Computed values

Within r²SCAN, La<sub>3</sub>AgAu<sub>3</sub> [No. 44] is found to have an E<sub>form</sub> of -0.8 eV/atom. Na4Al3Si9O24Cl [P1] was studied in r²SCAN, where its main component V<sub>zz</sub> of the EFG tensor at Cl equals -3.66 ×10²¹ V/m², its Cl quadrupolar asymmetry parameter η<sub>Q</sub> equals 0.12, its Cl NQCC (absolute value) equals 7.24 MHz and its highest Cl NQR frequency equals 3.63 MHz. Ra2TcF8 [C2/m] was studied in r²SCAN, where its average QTAIM atomic volume of Ra equals 28.8 Å³, its average QTAIM atomic volume of Tc equals 10.6 Å³ and its average QTAIM atomic volume of F equals 16.8 Å³. Within r²SCAN, TmIr3B2 [P6/mmm] is found to have a volume per atom of 13 Å3/atom. C2MnY2 [C2/m, no. 12] was studied in r²SCAN, where its largest local spin moment inside an integration sphere equals 2.35 μ_B. Within r2SCAN+rVV10 shifted to the HSE06 gap, CuInCl<sub>4</sub> [No. 82] is found to have an ordinary index n<sub>o</sub> at 589 nm (E ⊥ c) of 1.88 and a c-axis refractive index at 589 nm of 1.93. Within r²SCAN, Hf2MnCu [Fm-3m] is found to have an unscreened plasma frequency of 4.31 eV, an rms band velocity at the Fermi level of 4.31 ×10⁵ m/s and a ρ<sub>0λ</sub> product of 11.5 ×10⁻¹⁶ Ω m². Within HSE, PrOBr [No. 129] (remark: 4f levels left out) is found to have a calculated band gap of 5.7 eV. La<sub>3</sub>IrPt [No. 12] was studied in r²SCAN, where its hyperbolic bandwidth equals 0.00 eV and its mean interband ε″ (800–2500 nm) equals 34. Pt<sub>2</sub>AsO<sub>6</sub> [No. 136] was studied in r²SCAN, where its R at λ = 450 nm equals 20 %, its R at λ = 550 nm equals 22 %, its R at λ = 633 nm equals 38 % and its R at λ = 650 nm equals 38 %. SrAgRu<sub>2</sub>O<sub>8</sub> [No. 12] was studied in r²SCAN (remark: elastically unstable), where its crystal density equals 4.42 g/cm^3. Within r2SCAN+rVV10, Ag<sub>4</sub>Sn<sub>2</sub>Te<sub>5</sub> [No. 166] is found to have an ε<sub>1</sub> at 633 nm of 11 and a dielectric loss factor ε″ at 633 nm wavelength of 19.